Computed values

Task: estimate the PBE result for Pb2ZrTiO6 (space group R3m, rhombohedral) (remark: doubtful: it includes the strain energy of another functional's geometry).
Answer: enthalpy of formation -2.38 eV atom⁻¹

Task: estimate the LDA result for HfMoN2 (space group P-6m2) (remark: doubtful: it includes the strain energy of another functional's geometry).
Answer: enthalpy of formation -1.25 eV atom⁻¹

Q: What does PBEsol give for Sr2GaSbO6 (space group Fm-3m, cubic)?
A: The enthalpy of formation is -2.34 eV atom⁻¹.

Q: What does revPBE give for MoTi2VO8 (space group Cmm2, orthorhombic) (remark: doubtful: it includes the strain energy of another functional's geometry)?
A: The enthalpy of formation is -2.54 eV atom⁻¹.

Q: What does LDA give for ScGe2SbSe5 (space group P3m1, trigonal)?
A: The enthalpy of formation is -0.65 eV atom⁻¹.

Task: estimate the SevenNet-l3i5 (machine-learned potential) result for AgAsO3 (space group R3m, rhombohedral).
Answer: enthalpy of formation -0.51 eV atom⁻¹

Q: What does PBE give for Zr2TiN3 (space group Immm) (remark: doubtful: it includes the strain energy of another functional's geometry)?
A: The enthalpy of formation is -1.89 eV atom⁻¹.

Q: What does r²SCAN give for MnRhSb6 (space group C2/m) (remark: doubtful: it includes the strain energy of another functional's geometry)?
A: The enthalpy of formation is -0.21 eV atom⁻¹.

Q: What does PET-OMat-S (machine-learned potential) give for tetragonal K2SnCl6 (space group P4/mnc, tetragonal)?
A: The enthalpy of formation is -1.65 eV atom⁻¹.
In the lab, K2SnCl6 (Fm-3m) shows a formation enthalpy of -362.9 kcal/mol (single crystal).

Q: What does BLYP give for Mg6S2SeTe3 (space group Cm, monoclinic) (remark: doubtful: it includes the strain energy of another functional's geometry)?
A: The enthalpy of formation is -1.26 eV atom⁻¹.

Task: estimate the r2SCAN+D3(BJ) result for 2H-TaSe2.
Answer: enthalpy of formation -0.92 eV atom⁻¹

Q: What does r2SCAN+rVV10 give for SnGeSbGaSe5 (space group P3m1) (remark: doubtful: it includes the strain energy of another functional's geometry)?
A: The enthalpy of formation is -0.31 eV atom⁻¹.

Q: What does PBE give for BeCdZnTe3 (space group P3m1, trigonal)?
A: The enthalpy of formation is -0.36 eV atom⁻¹.

Q: What does PBE+D3(BJ) give for W2Mo2S7Se (space group P3m1, trigonal)?
A: The enthalpy of formation is -0.95 eV atom⁻¹.

Task: estimate the LDA result for PtNi6 (space group C2/m, monoclinic) (spins ferromagnetic).
Answer: enthalpy of formation 0.00 eV atom⁻¹

Task: estimate the PBE result for Ga2BP2Sb (space group P3m1, trigonal).
Answer: enthalpy of formation 0.12 eV atom⁻¹